Simulation summary

BeFeGeO4 (R3)
functional: r2SCAN+U
maximum magnetic moment on an individual atom: 3.35 Bohr magnetons
volume magnetization μ0M: 0.00 T
energy change from FM to the most stable non-FM ordering: -1 meV per magnetic atom

tetragonal Ca4O5Sn (I4/m)
functional: r2SCAN+rVV10
shear modulus μ: 65 GPa
E: 165 GPa

orthorhombic N2TaW (Pnma)
functional: r2SCAN meta-GGA
E_f: -0.78 eV atom⁻¹

CdZnCl4 (P-42m)
functional: HSE06+D3
cell volume per atom: 26.2 Å3/atom

orthorhombic Cu3K2Se3 (Cmc2_1), (110) facet
functional: r2SCAN+rVV10
vacuum work function: 3.71 eV

monoclinic Te2Y (C2/m)
functional: r2SCAN meta-GGA
bulk modulus B: 30 GPa

trigonal Zr2CH2 (P-3m1)
functional: optB86b-vdW
net magnetic moment μ: 0.00 Bohr magnetons per atom

cubic ordered RaZr0.5Ti0.5O3 (Fm-3m), (211) facet
functional: r2SCAN meta-GGA
surface energy: 1.03 J m⁻²

orthorhombic CdN2Ti (Pna2_1)
functional: r2SCAN meta-GGA
theoretical density: 5.62 g cm⁻³
decomposition energy (negative if stable): 126 meV atom⁻¹
cohesive energy of the solid: 4.71 eV atom⁻¹

AgNbO3 (Pmc21), (010) surface
functional: r2SCAN meta-GGA
surface energy: 0.77 J m⁻²

Y7Ta3O18 (P-1)
functional: r2SCANh
remark: without LO-TO splitting
highest optical phonon frequency at Γ: 874 1/cm

rhombohedral Ag2Pb2STe2 (R-3m)
functional: r2SCAN+rVV10
cell volume per atom: 27.3 Å3/atom